Calculations on tricarbonyl(trimethylenemethane)ruthenium adsorbed on a full inhibitor layer of (dimethylamino)dimethyl(octyl)silane (bound by SiMe2(nOct)(NMe2) + H* → SiC10H23* + C2H7N; 0.7 per nm²) on amorphous SiO₂ with a methylated surface, used as a model of SiOCH, having 2.8 Si-CH₃ and 1.4 OH per square nanometer (1.45 nm² cell) with HSE06-D3(BJ)//r2SCAN+rVV10 (remark: not checked against measurements; one patch of a glass that a learned potential made; the slab may have a lower form) yield an adsorption energy of the intact molecule, negative when bound of -0.58 eV. With optB88-vdW//r2SCAN+rVV10, we obtain for tetrakis(dimethylamido)hafnium adsorbed on a full inhibitor layer of C6H6 (bound by C6H6 → C6H5* + ½ H2; 2.7 per nm²), less one molecule per cell, on bare W(110) (1.48 nm² cell) (remark: not checked against measurements) an adsorption energy of the intact molecule, negative when bound of -1.09 eV.